DFT results

## LuY(BO3)2 (space group P21/c)
GGA-PBE results
density: 5.26 g/cm³
cohesive energy: 7.02 eV/atom

## CaIr3B2 (space group P6/mmm)
r2SCAN meta-GGA results
shear modulus: 141 GPa
Young's modulus: 356 GPa

## Ba2Fe2OTe2F2 (space group I4/mmm, #139)
r2SCAN meta-GGA results
net magnetic moment: 0.0 μB/atom

## NaLi2AlF6 (space group P42/n, #86)
a fit to the RPA's screening (on r2SCAN's bands) results
inverse range of the screening: 1.48 Å⁻¹